{"formula": "gaseous Hf(MeCp)2", "case": "name: bis(methylcyclopentadienyl)hafnium", "xc": "ωB97X-D3(BJ)", "remark": "a ground state's spin is unsure", "shortest Hf–C bond length (central atom to ligand) [Å]": 2.415, "longest centre–ligand distance r_max(Hf–C) [Å]": 2.519, "MeCp-Hf-MeCp angle [degrees]": 151}
{"formula": "gaseous HfCp2Me2", "xc": "PBE0-D3(BJ)", "shortest Hf-C distance, centre to ligand [Å]": 2.247, "longest center-to-ligand Hf-C distance [Å]": 2.531, "intrinsic atomic orbital charge on the central Hf [e]": 1.31, "QTAIM charge on the central Hf [e]": 2.19}
{"formula": "gaseous HfCp(OH)3⁺", "case": "doublet, cation of: (cyclopentadienyl)trihydroxohafnium", "xc": "ωB97X-D3(BJ)", "shortest Hf–C bond length (central atom to ligand) [Å]": 2.609, "longest centre–ligand distance r_max(Hf–C) [Å]": 2.706, "shortest Hf–O bond length (central atom to ligand) [Å]": 1.896, "longest centre–ligand distance r_max(Hf–O) [Å]": 1.905, "smallest Cp(centroid)–Hf–O angle [degrees]": 104, "largest cyclopentadienyl–Hf–O angle [degrees]": 116}
{"formula": "gaseous Hf(CH2tBu)Cl3⁺", "case": "doublet, rearranged, cation of: trichloro(neopentyl)hafnium", "xc": "ωB97X-D3(BJ)", "shortest Hf–C interatomic distance [Å]": 2.471, "shortest Hf–Cl interatomic distance [Å]": 2.284}
{"formula": "gaseous HfCp2Cl⁺", "case": "singlet, cation of: chlorobis(cyclopentadienyl)hafnium", "xc": "ωB97X-D3(BJ)", "shortest Hf–C bond length (central atom to ligand) [Å]": 2.442, "longest centre–ligand distance r_max(Hf–C) [Å]": 2.469, "distance between the hafnium and chlorine atoms [Å]": 2.345, "min ∠(Cl–Hf–Cp) [degrees]": 112, "max ∠(Cl–Hf–Cp) [degrees]": 113, "∠(Cp_cent–Hf–Cp_cent) [degrees]": 135}
{"formula": "gaseous HfCpF3", "xc": "PBE0-D3(BJ)", "shortest Hf-C distance, centre to ligand [Å]": 2.495, "longest center-to-ligand Hf-C distance [Å]": 2.501, "distance from the central Hf to the ligand F atom [Å]": 1.905, "intrinsic atomic orbital charge on the central Hf [e]": 1.81, "QTAIM charge on the central Hf [e]": 2.65}
{"formula": "gaseous HfCpH3", "case": "name: (cyclopentadienyl)trihydridohafnium", "xc": "ωB97X-D3(BJ)", "shortest Hf–C bond length (central atom to ligand) [Å]": 2.477, "longest centre–ligand distance r_max(Hf–C) [Å]": 2.487, "centre-to-ligand Hf–H distance [Å]": 1.869, "smallest Cp(centroid)–Hf–H angle [degrees]": 109, "largest cyclopentadienyl–Hf–H angle [degrees]": 110, "θ_min(H–Hf–H) [degrees]": 109}
{"formula": "gaseous HfCp2(NH2)2", "case": "name: diamidobis(cyclopentadienyl)hafnium", "xc": "ωB97X-D3(BJ)", "shortest Hf–C bond length (central atom to ligand) [Å]": 2.514, "longest centre–ligand distance r_max(Hf–C) [Å]": 2.540, "centre-to-ligand Hf–N distance [Å]": 2.080, "∠(Cp_cent–Hf–Cp_cent) [degrees]": 131, "smallest Cp(centroid)–Hf–N angle [degrees]": 104, "largest cyclopentadienyl–Hf–N angle [degrees]": 105}
{"formula": "gaseous HfCp2Br⁻", "case": "singlet, anion of: bromobis(cyclopentadienyl)hafnium", "xc": "ωB97X-D3(BJ)", "shortest Hf–C bond length (central atom to ligand) [Å]": 2.356, "longest centre–ligand distance r_max(Hf–C) [Å]": 2.525, "distance between the hafnium and bromine atoms [Å]": 2.651, "Br–Hf–Ct angle (Ct = cyclopentadienyl centroid) [degrees]": 110, "∠(Cp_cent–Hf–Cp_cent) [degrees]": 139}
{"formula": "gaseous HfCpF⁺", "case": "doublet, cation of: (cyclopentadienyl)fluorohafnium", "xc": "ωB97X-D3(BJ)", "shortest Hf–C bond length (central atom to ligand) [Å]": 2.368, "longest centre–ligand distance r_max(Hf–C) [Å]": 2.483, "distance between the hafnium and fluorine atoms [Å]": 1.879, "∠(Cp_cent–Hf–F) [degrees]": 123}
{"formula": "gaseous Hf(MeCp)⁻", "case": "triplet, anion of: (methylcyclopentadienyl)hafnium", "xc": "ωB97X-D3(BJ)", "remark": "a ground state's spin is unsure; more diffuse functions might bind the anion more", "shortest Hf–C bond length (central atom to ligand) [Å]": 2.420, "longest centre–ligand distance r_max(Hf–C) [Å]": 2.434}
{"formula": "gaseous HfCp(OH)3⁻", "case": "doublet, anion of: (cyclopentadienyl)trihydroxohafnium", "xc": "ωB97X-D3(BJ)", "remark": "the ion is at best metastable", "shortest Hf–C bond length (central atom to ligand) [Å]": 2.545, "longest centre–ligand distance r_max(Hf–C) [Å]": 2.627, "shortest Hf–O bond length (central atom to ligand) [Å]": 2.049, "longest centre–ligand distance r_max(Hf–O) [Å]": 2.085, "smallest Cp(centroid)–Hf–O angle [degrees]": 100, "largest cyclopentadienyl–Hf–O angle [degrees]": 169}
{"formula": "gaseous Hf(MeCp)(NEt2)3", "xc": "PBE0-D3(BJ)", "shortest Hf-C distance, centre to ligand [Å]": 2.533, "longest center-to-ligand Hf-C distance [Å]": 2.547, "shortest Hf-N distance, centre to ligand [Å]": 2.042, "longest center-to-ligand Hf-N distance [Å]": 2.063, "intrinsic atomic orbital charge on the central Hf [e]": 1.32, "QTAIM charge on the central Hf [e]": 2.38}
{"formula": "gaseous HfCp2Br⁺", "case": "singlet, cation of: bromobis(cyclopentadienyl)hafnium", "xc": "ωB97X-D3(BJ)", "shortest Hf–C bond length (central atom to ligand) [Å]": 2.443, "longest centre–ligand distance r_max(Hf–C) [Å]": 2.475, "distance between the hafnium and bromine atoms [Å]": 2.489, "min ∠(Br–Hf–Cp) [degrees]": 112, "max ∠(Br–Hf–Cp) [degrees]": 113, "∠(Cp_cent–Hf–Cp_cent) [degrees]": 135}
{"formula": "gaseous HfCpMe⁻", "case": "doublet, anion of: (cyclopentadienyl)(methyl)hafnium", "xc": "ωB97X-D3(BJ)", "shortest Hf–C bond length (central atom to ligand) [Å]": 2.260, "longest centre–ligand distance r_max(Hf–C) [Å]": 2.622, "C–Hf–Ct angle (Ct = cyclopentadienyl centroid) [degrees]": 173}
{"formula": "gaseous HfCp(NEt2)3", "xc": "PBE0-D3(BJ)", "shortest Hf-C distance, centre to ligand [Å]": 2.518, "longest center-to-ligand Hf-C distance [Å]": 2.557, "shortest Hf-N distance, centre to ligand [Å]": 2.041, "longest center-to-ligand Hf-N distance [Å]": 2.058, "intrinsic atomic orbital charge on the central Hf [e]": 1.33, "QTAIM charge on the central Hf [e]": 2.38}
{"formula": "gaseous HfCp(OH)3", "case": "name: (cyclopentadienyl)trihydroxohafnium", "xc": "ωB97X-D3(BJ)", "shortest Hf–C bond length (central atom to ligand) [Å]": 2.515, "longest centre–ligand distance r_max(Hf–C) [Å]": 2.526, "centre-to-ligand Hf–O distance [Å]": 1.945, "smallest Cp(centroid)–Hf–O angle [degrees]": 113, "largest cyclopentadienyl–Hf–O angle [degrees]": 114, "O–Hf–O valence angle [degrees]": 105}
{"formula": "gaseous HfCp2(OH)", "case": "name: bis(cyclopentadienyl)(hydroxo)hafnium", "xc": "ωB97X-D3(BJ)", "shortest Hf–C bond length (central atom to ligand) [Å]": 2.465, "longest centre–ligand distance r_max(Hf–C) [Å]": 2.515, "distance between the hafnium and oxygen atoms [Å]": 1.983, "∠(Cp_cent–Hf–Cp_cent) [degrees]": 135, "smallest Cp(centroid)–Hf–O angle [degrees]": 111, "largest cyclopentadienyl–Hf–O angle [degrees]": 113}
{"formula": "gaseous Hf(MeCp)2Me(OMe)", "xc": "PBE0-D3(BJ)", "shortest Hf-C distance, centre to ligand [Å]": 2.260, "longest center-to-ligand Hf-C distance [Å]": 2.554, "distance from the central Hf to the ligand O atom [Å]": 1.934, "intrinsic atomic orbital charge on the central Hf [e]": 1.33, "QTAIM charge on the central Hf [e]": 2.29}
{"formula": "gaseous HfCpMe", "case": "name: (cyclopentadienyl)(methyl)hafnium", "xc": "ωB97X-D3(BJ)", "shortest Hf–C bond length (central atom to ligand) [Å]": 2.225, "longest centre–ligand distance r_max(Hf–C) [Å]": 2.545, "C–Hf–Ct angle (Ct = cyclopentadienyl centroid) [degrees]": 178}
{"formula": "gaseous HfCp2H2", "xc": "PBE0-D3(BJ)", "shortest Hf-C distance, centre to ligand [Å]": 2.453, "longest center-to-ligand Hf-C distance [Å]": 2.501, "distance from the central Hf to the ligand H atom [Å]": 1.843, "intrinsic atomic orbital charge on the central Hf [e]": 1.06, "QTAIM charge on the central Hf [e]": 2.10}
{"formula": "gaseous HfCp(NH2)3⁻", "case": "doublet, anion of: triamido(cyclopentadienyl)hafnium", "xc": "ωB97X-D3(BJ)", "remark": "the ion is at best metastable", "shortest Hf–C bond length (central atom to ligand) [Å]": 2.526, "longest centre–ligand distance r_max(Hf–C) [Å]": 2.618, "shortest Hf–N bond length (central atom to ligand) [Å]": 2.132, "longest centre–ligand distance r_max(Hf–N) [Å]": 2.139, "smallest Cp(centroid)–Hf–N angle [degrees]": 102, "largest cyclopentadienyl–Hf–N angle [degrees]": 169}
{"formula": "gaseous HfCp2F⁺", "case": "singlet, cation of: bis(cyclopentadienyl)fluorohafnium", "xc": "ωB97X-D3(BJ)", "shortest Hf–C bond length (central atom to ligand) [Å]": 2.450, "longest centre–ligand distance r_max(Hf–C) [Å]": 2.476, "distance between the hafnium and fluorine atoms [Å]": 1.912, "∠(Cp_cent–Hf–Cp_cent) [degrees]": 135, "∠(Cp_cent–Hf–F) [degrees]": 112}
{"formula": "gaseous HfCpMe3", "case": "name: (cyclopentadienyl)trimethylhafnium", "xc": "ωB97X-D3(BJ)", "shortest Hf–C bond length (central atom to ligand) [Å]": 2.228, "longest centre–ligand distance r_max(Hf–C) [Å]": 2.516, "C–Hf–C valence angle [degrees]": 105, "C–Hf–Ct angle (Ct = cyclopentadienyl centroid) [degrees]": 114}